DFT results

HSE06 on r²SCAN geometries predicts that an In atom (bonded to 5 O; 2.61 Å from the defect) at an O vacancy holding two H (charge 0; as two H on metals; the missing O was bonded to 2 Ga; nearest metals Ga at 1.7 Å, Ga at 1.9 Å, Ga at 2.6 Å, In at 3.4 Å and In at 3.5 Å) in amorphous In-Ga oxide (In:Ga = 1:2) (remark: such values missed their lab check, which had only other elements; a learned potential made the glass; includes a lasting rearrangement of the glass) has a ¹¹⁵In nuclear quadrupole coupling constant (C_Q) of 203 MHz.

HSEsol predicts that interstitial H adjacent to substitutional Li on the Be site in wurtzite BeO (No. 186) (global-minimum configuration found for each charge state) (remark: the pair may not be bound; not checked against measurements) has a relaxation volume in charge state -2 with the Fermi level at the valence band maximum of 12.2 Å^3, a relaxation volume for q = -2, E$_F$ at the CBM of -3.7 Å^3, a ∂E^f/∂ε$_{biax}$, (001) plane, tensile ε > 0, q = -2, E$_F$ = VBM of -408 meV/%, a strain derivative of the defect formation energy for uniaxial stress along [100] (tensile strain positive), charge state -2, E$_F$ at the VBM, minimum over defect orientations of -159 meV/% and an upper limit over orientations of the formation energy vs. tensile strain slope, uniaxial stress along [100], charge -2, Fermi energy at the valence band edge of -149 meV/%.

HSE06 on r²SCAN geometries predicts that a Ga atom (bonded to 5 O; 3.06 Å from the defect) at interstitial H (charge +1; as a hydroxyl; nearest metals Ga at 2.3 Å, Ga at 2.3 Å, Ga at 2.5 Å, Ga at 2.5 Å and Ga at 3.1 Å) in amorphous Ga$_2$O$_3$ (remark: such values missed their lab check; a learned potential made the glass) has a ⁷¹Ga NMR quadrupolar coupling parameter C_Q of -19.8 MHz.

r²SCAN+rVV10 predicts that one CH4 molecule in hydrogenated a-SiCN containing 21 atom % H (Si$_{46}$N$_{32}$C$_{26}$H$_{28}$ supercell) (at one cell's bottleneck, in a ring of 9 Si, 4 C and 5 N atoms, centred 1.18 Å from the nearest atom of the undisturbed glass, closest contact H to H 1.65 Å) (remark: not checked against measurements; the glass is a bond-switching model; for the intact gas, which may also react with the glass) has a permeation barrier (highest point on the lowest-barrier path through the glass, relative to the free gas) of 2.90 eV, an energy barrier for diffusion along the easiest path through the glass (highest point minus lowest-energy site) of 2.71 eV and a ZPE correction to the activation energy of permeation of 0.17 eV.

DFT (r2SCAN) gives cubic AlSb (No. 216) (under (111)[1$\bar{1}$0] shear, all other stress components relaxed) a length of the most stretched Al–Sb bond at 0% shear strain of 2.674 Å, a length of the most stretched Al–Sb bond at 1.4% shear strain of 2.674 Å, a length of the most stretched Al–Sb bond at 3.5% shear strain of 2.675 Å, a length of the most stretched Al–Sb bond at 7% shear strain of 2.679 Å, a length of the most stretched Al–Sb bond at 10.5% shear strain of 2.685 Å and a length of the most stretched Al–Sb bond at 14% shear strain of 2.693 Å.

DFT (PBEsol) gives substitutional Mo on the In site in bixbyite In$_2$O$_3$ (In site of C2 symmetry, charge state +2, 1 unpaired electrons) (remark: the force constants are rough; sensitive to a small gap between the defect's levels) a Mo–O bond-stretching force constant (2 nearest O neighbours) of 10.9 eV/Å², a radial force constant per pair for the 3rd to 4th shortest Mo–O distances of 10.1 eV/Å² and a bond-stretching force constant k between Mo and its 5th through 6th closest O atoms of 1.8 eV/Å².

RPBE//rev-vdW-DF2 gives the elementary step cyclo[CCCH$_2$CH$_2$CCCH$_2$CH$_2$]* + O* -> cyclo[CCCH$_2$CH$_2$CCCH$_2$CH]* + OH* on the Ir(100) surface (remark: not checked against measurements) a reaction energy with each species adsorbed separately of -0.16 eV.

r²SCAN+rVV10 gives a surface F atom (bonded to Hf; 0.5 Å below the adsorbate-free surface's top heavy atom; one of 2 alike) beside intact adsorbed CoCp(CO)2 on fluorinated monoclinic HfO$_2$($\bar{1}$11) surface (18.3 F/nm²) (surface concentration Γ = 0.76 nm⁻²) (remark: the surface is metastable, as it has a lower form; a bond of the surface opens) a F–Hf bond length of 1.91 Å.